Calculated properties

- Mo₃ReS₄Se₄ (Imm2), W_Mo center (next to 4 S and 2 Se), sublattice concentration 1/6: rVV10 (remark: doubtful: the average over energy may be far from the value at the Fermi level itself, and can even change the other way) electronic density of states near the Fermi level (within about 0.4 eV) 0.257 states/eV per atom
- KScSe₂ (P3̄m1), (112̄0) surface, 13.7-Å-thick slab: HSE06 specific surface energy 0.5 J m⁻²
- NbRu₂RhAl₂ (P4mm), (110) surface, 4.3-Å-thick slab: PBEsol electronic density of states near the Fermi level (within about 0.2 eV) 0.982 states/eV per atom
- 1T-vanadium diselenide: r²SCAN+D3(BJ) unit-cell parameter a 3.402 Å, length of lattice vector c 6.086 Å; vs measured: a = 3.36, c = 6.09 Å (1T)
- Mg₆AuBi₂ (P6̄2m), Mg_Bi⁰ center, 27-site supercell, all Δμ = 0 relative to the elemental phases: HSE06 (remark: doubtful: it includes the strain energy of another functional's geometry) E_form 1.8 eV
- BaGeAs, (112̄0)-oriented film, thickness ~9 Å, Al replacing the outermost As atoms: PBEsol electronic density of states near the Fermi level (within about 0.2 eV) 0.491 states/eV per atom
- SnAs (tin arsenide) (P6₃/mmc): PBEsol electronic density of states near the Fermi level (within about 0.2 eV) 0.266 states/eV per atom, Fermi velocity averaged over the Fermi surface 10.00 10⁵ m/s
- Sr₂In₃Bi₂ (C2/m), (110) surface, 9.5-Å-thick slab: PBEsol specific surface energy 0.4 J m⁻²
- NaLaOsH₆ (F4̄3m), Ba_Na center, sublattice concentration 1/8: PBEsol (remark: doubtful: the moment doesn't fit the electron count, so bands are partly filled on this k-mesh) M_tot per cell 0.775 Bohr magnetons, largest single-site spin moment (m_max) 0.025 Bohr magnetons
- LiFeSn₂O₆ (R3): r2SCAN E_form -1.9 eV atom⁻¹
- InAl₅PAs₅ (P3m1), Asᵢ⁰ center, 48-atom simulation cell: PBEsol calculated electronic gap between occupied and empty levels 0.000 eV
- Ti3Mn8Ga (P3m1), Sc substituting for Ti (next to 1 Ga, 12 Mn and 3 Ti), 1 in 9: r²SCAN+rVV10 electronic density of states near the Fermi level (within about 0.4 eV) 1.036 states/eV per atom